First-principles data

SG4 predicts that ordered Mg0.5Zn0.5SnSb2 in I-4, No. 82 has a formation energy of 0.0 eV per atom.
rev-vdW-DF2 gives NaCl-type lutetium bismuthide (under uniaxial strain of -0.5% in the [001] direction) (remark: doubtful: the pseudopotential, basis or grid may have caused an error) a lowest optical phonon at the zone centre (negative if imaginary) of 116.1 cm⁻¹.